The (11-20) surface of Cr2InCl6 (space group P-31m) (6.2 Å film) was studied in HSE06, where its calculated band gap equals 0.9 eV.
Within HISS+SOC, a (010)-oriented La₅FeAg₂ surface (space group Pbam, no. 55) (t_film = 6.1 Å) is found to have a calculated band gap of 0.0 eV.
As₄O₂SeS₃ (space group Cm, no. 8) was studied in DSH, where its calculated band gap equals 1.9 eV.
Within HISS, FeSbSe (space group P2₁/c, no. 14) is found to have a calculated band gap of 1.2 eV.
Ag₂HgSnS₂Se₂ (space group P1, no. 1) was studied in LDA, where its calculated band gap equals 0.0 eV.
A 2D form of VSn₂S₂Se₄ (space group Cm, no. 8) (layer number N = 1) was studied in HSE06+D3(BJ) (remark: doubtful), where its calculated band gap equals 0.5 eV.
As measured, bulk FePd3 (Pm-3m) has a band gap of 0 eV (a metal, no gap). a (311)-oriented L12 FePd₃ surface (space group Pm3̄m, no. 221) (t_film = 6.9 Å) was studied in HSE03, where its calculated band gap equals 0.0 eV.
La₅NiTe₂ (space group Pbam, no. 55) was studied in HISS, where its calculated band gap equals 0.0 eV.